According to r2SCAN+D3(BJ), Ag2Au2As3PO8 in Pm has a volumetric mass density of 6.893 g cm⁻³, an average nearest-neighbor distance of 1.802 angstrom, an a-axis lattice constant of 5.423 angstrom, a lattice constant b of 2.867 angstrom, a c-axis length of 15.44 angstrom and an angle between the a and c axes of the conventional cell of 94.61 °.
According to r2SCAN, Ir4Ag2Rh in Cmcm has a volumetric mass density of 17.20 g cm⁻³, an average nearest-neighbor distance of 2.675 angstrom, an a-axis lattice constant of 3.872 angstrom, a lattice constant b of 27.95 angstrom, a c-axis length of 3.881 angstrom and a mean interatomic distance between rhodium and its 12 nearest neighbouring atoms of 2.791 angstrom.
According to r2SCAN, Y4O3 in Fmmm has a volumetric mass density of 5.843 g cm⁻³, an average nearest-neighbor distance of 2.387 angstrom and a mean interatomic distance between oxygen and its 6 nearest neighbouring atoms of 2.418 angstrom.
At the r2SCAN level, Ba6SrCa5Mg4 in C2/m shows a volumetric mass density of 2.733 g cm⁻³, an average nearest-neighbor distance of 3.702 angstrom, an a-axis lattice constant of 8.319 angstrom, a lattice constant b of 21.23 angstrom, a c-axis length of 8.318 angstrom and an angle between the a and c axes of the conventional cell of 90.17 °.
At the r2SCAN level, Hf2Zr2Ir2CoNi in P-4m2 shows a volumetric mass density of 12.70 g cm⁻³, an average nearest-neighbor distance of 2.805 angstrom, a mean interatomic distance between cobalt and its 8 nearest neighbouring atoms of 2.812 angstrom and a mean interatomic distance between nickel and its 8 nearest neighbouring atoms of 2.802 angstrom.
According to HSE06+D3, HfTiZrS3Se3 in R3 has a volumetric mass density of 5.181 g cm⁻³, an average nearest-neighbor distance of 2.500 angstrom, an a-axis lattice constant of 6.272 angstrom, a c-axis length of 18.36 angstrom, a mean interatomic distance between hafnium and its 6 nearest neighbouring atoms of 2.585 angstrom and a mean interatomic distance between titanium and its 6 nearest neighbouring atoms of 2.501 angstrom.
At the PBEsol level, Fe9Al7In5 in P1 shows a volumetric mass density of 6.800 g cm⁻³, an average nearest-neighbor distance of 2.491 angstrom, an a-axis lattice constant of 6.349 angstrom, a lattice constant b of 6.501 angstrom, a c-axis length of 7.974 angstrom and a mean interatomic distance between aluminum and its 6 nearest neighbouring atoms of 2.586 angstrom.
According to PBEsol, KNa3H4 in Pm-3m has a volumetric mass density of 1.445 g cm⁻³, an average nearest-neighbor distance of 2.525 angstrom, an a-axis lattice constant of 5.050 angstrom, a mean interatomic distance between potassium and its 6 nearest neighbouring atoms of 2.525 angstrom and a mean interatomic distance between sodium and its 6 nearest neighbouring atoms of 2.525 angstrom.
At the HSE06 level, NaBiW2O8 in C2/m shows a volumetric mass density of 7.416 g cm⁻³, an average nearest-neighbor distance of 1.914 angstrom, an a-axis lattice constant of 10.22 angstrom, a lattice constant b of 11.09 angstrom, a c-axis length of 7.265 angstrom and an angle between the a and c axes of the conventional cell of 127.7 °.
According to r2SCAN, AgCuAlInTe4 in I-4 has a volumetric mass density of 5.614 g cm⁻³, an average nearest-neighbor distance of 2.643 angstrom, an a-axis lattice constant of 6.236 angstrom, a c-axis length of 12.53 angstrom, a mean interatomic distance between aluminum and its 4 nearest neighbouring atoms of 2.648 angstrom and a mean interatomic distance between indium and its 4 nearest neighbouring atoms of 2.837 angstrom.
According to r2SCAN, TiGeSe4 in I41/a has a volumetric mass density of 5.590 g cm⁻³, an average nearest-neighbor distance of 2.469 angstrom, an a-axis lattice constant of 6.172 angstrom, a c-axis length of 13.61 angstrom and a mean interatomic distance between titanium and its 8 nearest neighbouring atoms of 2.722 angstrom.
According to PBEsol, TiRePd5Cu in Immm has a volumetric mass density of 12.18 g cm⁻³, an average nearest-neighbor distance of 2.707 angstrom, a mean interatomic distance between titanium and its 12 nearest neighbouring atoms of 2.715 angstrom and a mean interatomic distance between rhenium and its 12 nearest neighbouring atoms of 2.715 angstrom.
According to r2SCAN, V4Ni5 in I4/mmm has a volumetric mass density of 7.937 g cm⁻³, an average nearest-neighbor distance of 2.468 angstrom, an a-axis lattice constant of 7.913 angstrom, a c-axis length of 3.322 angstrom and a mean interatomic distance between nickel and its 12 nearest neighbouring atoms of 2.530 angstrom.
According to r2SCAN, AgCu2Al3In in Amm2 has a volumetric mass density of 6.435 g cm⁻³, an average nearest-neighbor distance of 2.668 angstrom, an a-axis lattice constant of 4.029 angstrom, a lattice constant b of 4.026 angstrom, a c-axis length of 27.41 angstrom and a mean interatomic distance between aluminum and its 12 nearest neighbouring atoms of 2.856 angstrom.
According to r2SCAN, Nb3MoCo4Si4 in Pm has a volumetric mass density of 7.711 g cm⁻³, an average nearest-neighbor distance of 2.374 angstrom, an a-axis lattice constant of 6.167 angstrom, a lattice constant b of 3.616 angstrom, a c-axis length of 6.980 angstrom and an angle between the a and c axes of the conventional cell of 90.37 °.
At the PBEsol level, Rh3CoRu3Ti in Pmm2 shows a volumetric mass density of 11.22 g cm⁻³, an average nearest-neighbor distance of 2.611 angstrom, an a-axis lattice constant of 2.708 angstrom, a lattice constant b of 4.245 angstrom, a c-axis length of 9.254 angstrom and a mean interatomic distance between cobalt and its 12 nearest neighbouring atoms of 2.636 angstrom.